Computed values

| Crystal | Symmetry | Case | Method | Remark | Surface energy γ [J m⁻²] |
|---|---|---|---|---|---|
| La2Pt4Ga3 (041) | No. 64 | - | r2SCAN | - | 1.10 |
| fluorite-type PtGa2 | Fm-3m | (111) surface | r2SCAN | - | 0.96 |
| YPt3Si (111) | No. 99 | - | r2SCAN | - | 1.37 |
| SrZrTeO6 (10-11) | No. 149 | - | r2SCAN | may be polar | 0.98 |
| Ga2SnBi2 | I4/mmm | (001) surface | r2SCAN+rVV10 | - | 0.40 |
| cadmium orthogermanate (Cd2GeO4) | No. 62 | (011) surface | r2SCAN | perhaps lowered by a distortion | 0.66 |
| Al4SiC4 (100) | No. 62 | - | r2SCAN | may be polar | 2.06 |
| Ga4SnSb2Te (132) | No. 82 | - | r2SCAN+rVV10 | - | 0.71 |
| HgZn3Se4 (120) | No. 31 | - | r2SCAN+rVV10 | - | 0.42 |
| Zr3TaFe8 | R3m | (01-15) surface | r2SCAN | - | 2.59 |
| Mg4Te3Se (113) | No. 115 | - | r2SCAN | - | 0.48 |
| Ba3Al3Si2 (0001) | No. 194 | - | r2SCAN | - | 0.47 |
| SrAu2SiSe4 (010) | No. 20 | - | r2SCAN+rVV10 | - | 0.45 |
| BiIn3Te2 (01-11) | No. 164 | - | r2SCAN+rVV10 | - | 0.50 |
| Ba2In2Se5 | Pbca | (021) surface | r2SCAN | perhaps lowered by a distortion | 0.47 |
| TaNbCu2Al2 (101) | No. 38 | - | r2SCAN | - | 2.43 |